Simulation summary

According to HSE06, V_O near an interface of HfO₂/SiO₂/Si(110) (0.4 Å into the amorphous SiO2 from interface 3, the second interface of SiO2 with HfO2, total charge 0, reaction: Si-Si + H2 → Si-H + H-Si) (remark: one path at one site in one model; the reactants have a lower arrangement; not checked against measurements) has a forward activation energy of 2.28 eV and a reaction energy (negative = exothermic) of -0.25 eV. At the r2SCAN+rVV10 level, a threefold-coordinated Si with two O and one Si neighbours and an unpaired dangling bond, near the SiO₂/Si(001) interface (model 2) (0.9 Å into the amorphous SiO2 from interface 1, total charge 0, reaction: Si-H + NH3 → Si-NH2 + H2) (remark: one path at one site in one model; not checked against measurements) shows a forward activation energy of 1.20 eV, a reverse energy barrier of 0.76 eV and a reaction energy (negative = exothermic) of 0.44 eV. At the LC-ωPBE level, a C dangling bond (backed by three C) near the SiO₂/diamond(111) interface (0.7 Å into the diamond from interface 1, total charge 0, reaction: C• + H2O → C-OH + H) (remark: one path at one site in one model; not checked against measurements) shows a forward activation energy of 3.48 eV, a reverse energy barrier of 1.10 eV and a reaction energy (negative = exothermic) of 2.39 eV. At the RPBE level, an As dangling bond (backed by two Ga and one Al) near the interface of Al2O3 on As-terminated GaAs(001) (1.0 Å into the GaAs from interface 2, the lower As-terminated (001) face of GaAs against Al2O3, total charge 0, reaction: As-H + H2O → As-OH + H2) (remark: one path at one site in one model; more than one step, with one saddle converged; not checked against measurements) shows a forward activation energy of 2.27 eV and a reverse energy barrier of 2.58 eV. At the LC-ωPBE level, a Si dangling bond (backed by three C) near the interface of SiO2 on the polar faces of 4H-SiC (model 3) (0.6 Å into the 4H-SiC from interface 1, the Si face, (0001), of 4H-SiC against SiO2, total charge 0, reaction: Si• + HCl → Si-Cl + H) (remark: one path at one site in one model; the released atom ends up bonded, not free; not checked against measurements) shows a forward activation energy of 0.60 eV, a reverse energy barrier of 3.37 eV and a reaction energy (negative = exothermic) of -2.78 eV. According to r2SCAN, a dangling bond of Ge3≡Ge• type near the Ge(001)/HfO₂ interface (0.6 Å into the Ge from interface 1, the upper (001) face of Ge against HfO2, total charge 0, reaction: Ge• + HCl → Ge-Cl + H) (remark: one path at one site in one model; the released atom ends up bonded, not free; an end point may not be fully relaxed; more than one step, with one saddle converged; the path dips below its start; not checked against measurements) has a forward activation energy of 0.52 eV. At the HISS level, an O vacancy near the interface of SiO₂ on a Si₀.₇₅Ge₀.₂₅(110) layer strained to the Si lattice (0.1 Å into the Si0.75Ge0.25 from interface 1, total charge 0, reaction: Si-Si + H2 → Si-H + H-Si) (remark: one path at one site in one model; not checked against measurements) shows a forward activation energy of 2.33 eV, a reverse energy barrier of 2.69 eV and a reaction energy (negative = exothermic) of -0.36 eV. At the r2SCAN level, an In DB (neighbors: 2 As, 1 O) near the Al₂O₃/InAs(001) interface (In-terminated InAs) (0.7 Å into the InAs from interface 2, the lower cation-terminated (001) face of InAs against Al2O3, total charge +1, reaction: In-H + H on an anion → bare In + H2) (remark: one path at one site in one model; not checked against measurements) shows a forward activation energy of 0.59 eV, a reverse energy barrier of 0.08 eV and a reaction energy (negative = exothermic) of 0.51 eV.